DFT results

free-standing Hf0.5Zr0.5O2 slab (parent phase: tetragonal P42/nmc, orientation: (110), cation layers: 6), indexed on a 3.6 × 3.6 × 5.2 Å cell, Hf and Zr in alternate planes, in-plane lattice relaxed, with areas as cut, bare / HSE06 on r2SCAN+rVV10 geometries (remark: not checked against measurements) / surface energy (mean of both faces): 1.72 J/m² / energy relative to the bulk monoclinic (P21/c) phase: 593.0 meV per cation / energy of the crystal that it was cut from relative to the bulk monoclinic (P21/c) phase: 124.8 meV per cation / magnitude of the difference between its faces' vacuum levels: 0.01 eV
free-standing rutile (P42/mnm) TiO2(001) slab with 10 cation layers, 2×2 cell, with 8 H2O taken up on each face per 84 Å² cell / r2SCAN on r2SCAN+rVV10 geometries (remark: the same calculation in r2SCAN+rVV10 missed its lab check) / surface energy (mean of both faces, relative to the crystal and free H2O at 0 K): -0.30 J/m² / energy change from the bare film (per H2O taken up, negative if favorable): -1.137 eV
free-standing ZrO2 slab (parent phase: tetragonal P42/nmc, orientation: (110), cation layers: 6), indexed on a 3.6 × 3.6 × 5.2 Å cell, at +3% biaxial strain, bare, held to its symmetry / one-shot HSE06 on r2SCAN+rVV10 orbitals and geometries (remark: not checked against measurements; keeps its phase only while its symmetry is held) / surface energy (mean of both faces, relative to the equally strained crystal): 1.99 J/m² / energy relative to the bulk monoclinic (P21/c) phase without strain: 753.2 meV per cation
a free-standing (-201) film of 10 cation layers cut from β (C2/m) Ga2O3, indexed on a 12.2 × 3.0 × 5.8 Å cell, bare / one-shot HSE06 on r2SCAN+rVV10 orbitals and geometries (remark: not checked against measurements) / surface energy (mean of both faces): 0.95 J/m² / energy relative to the bulk β (C2/m) phase: 132.7 meV per cation
a free-standing (0001) film of 4 cation layers cut from wurtzite (P63mc) AlN, 2×2 cell, with 3 × (OH⁻ added on the positive face and H⁺ added on the negative face) per 33 Å² cell / LDA on r2SCAN+rVV10 geometries (remark: not checked against measurements) / surface energy (mean of both faces, relative to the crystal and free H2O at 0 K): -0.27 J/m² / energy relative to the bulk wurtzite (P63mc) phase and free H2O at 0 K: -69.5 meV per cation
pentatitanium trisilicide (Ti5Si3) in P63/mcm, no. 193, (10-10) face, outer planes as cut: Ti2/Ti2/Ti2Si2/Ti2 at depths of 0.0/0.5/2.2/3.8 Å / rev-vdW-DF2 (remark: not checked against measurements) / surface energy (at mid-range chemical potentials): 3.22 J/m² / surface energy (Si-poor limit): 2.76 J/m² / surface energy (Si-rich limit): 3.67 J/m²
a free-standing (100) film of 6 cation layers cut from non-polar orthorhombic (Pbcn) HfO2, indexed on a 4.9 × 5.7 × 5.2 Å cell, with 1 × (O replaced by 2 F) on each face per 30 Å² cell / HSE06 on r2SCAN+rVV10 geometries (remark: not checked against measurements) / surface energy (mean of both faces, relative to the crystal and free HF and H2O at 0 K): 0.47 J/m² / energy relative to the bulk monoclinic (P21/c) phase and free HF and H2O at 0 K: 209.2 meV per cation / energy of the crystal that it was cut from relative to the bulk monoclinic (P21/c) phase: 65.5 meV per cation / energy change from the bare film (per O replaced by 2 F, taking up HF and giving off H2O, negative if favorable): -2.736 eV / magnitude of the difference between its faces' vacuum levels: 0.00 eV / change in ionisation energy from the bare film (from the bulk band edge, mean of both faces): 0.78 eV
vanadium trialuminide (VAl3) in I4/mmm, no. 139, (1 0 1) face, outer planes as cut: Al/Al/V/Al at depths of 0.0/0.9/1.7/2.6 Å, axes: 3.8 × 3.8 × 8.3 Å / rev-vdW-DF2 (remark: not checked against measurements) / surface energy (at mid-range chemical potentials): 1.91 J/m² / surface energy (Al-poor limit): 1.99 J/m² / surface energy (Al-rich limit): 1.83 J/m²
freestanding GaN thin film with (11-20) orientation and 11 cation layers derived from the wurtzite structure (P63mc), bare / PBEsol on r2SCAN+rVV10 geometries (remark: not checked against measurements) / surface energy (mean of both faces): 1.86 J/m² / energy relative to the bulk wurtzite (P63mc) phase: 302.7 meV per cation / magnitude of the difference between its faces' vacuum levels: 0.00 eV
cobalt disilicide (CoSi2), (2 2 1) face, fluorite structure, unreconstructed, terrace ending in a whole Si-Co-Si layer, vicinal to (111), third lowest-energy edge termination in PBEsol at midway chemical potentials, whose least coordinated atom is Co with 4 neighbours, with 1 fewer Si atom per period than the crystal and its terraces would have / r2SCAN+rVV10 on rescaled PBEsol geometries (remark: not checked against measurements; run without spin, though a magnetic state lies lower) / surface energy (chemical potentials midway between the pure elements' limits): 2.48 J/m²
molybdenum disilicide (MoSi2) in I4/mmm, no. 139, (1 1 2) face, outer planes as cut: Si/Si/Mo/Si at depths of 0.0/0.7/1.3/2.0 Å, axes: 3.2 × 3.2 × 7.9 Å / RPBE//rev-vdW-DF2 (remark: not checked against measurements) / surface energy (at mid-range chemical potentials): 1.89 J/m²
free-standing (110) film of 11 cation layers cut from zinc blende (F-43m) ZnO, indexed on a 4.5 × 4.5 × 4.5 Å cell, bare / r2SCAN+rVV10 (remark: not checked against measurements) / surface energy (mean of both faces): 1.34 J/m² / energy relative to the bulk wurtzite (P63mc) phase: 239.2 meV per cation / energy of the crystal that it was cut from relative to the bulk wurtzite (P63mc) phase: 17.1 meV per cation / magnitude of the difference between its faces' vacuum levels: 0.01 eV
Cu in Fm-3m, (100) surface, unreconstructed / LDA on rescaled PBEsol geometries (remark: not checked against measurements) / surface energy: 1.97 J/m² [measured: surface energy = 1.7 J/m² (single crystal, (100) face, 300 K)]
nickel monoaluminide (NiAl) in Pm-3m, no. 221, (1 1 0) face / optB88-vdW//rev-vdW-DF2 (remark: not checked against measurements) / surface energy: 1.61 J/m²
a free-standing (110) film of 9 cation layers cut from cubic (fluorite, Fm-3m) CeO2, bare / r2SCAN+rVV10 (remark: not checked against measurements) / surface energy (mean of both faces): 1.44 J/m² / energy relative to the bulk cubic (fluorite, Fm-3m) phase: 415.0 meV per cation / magnitude of the difference between its faces' vacuum levels: 0.00 eV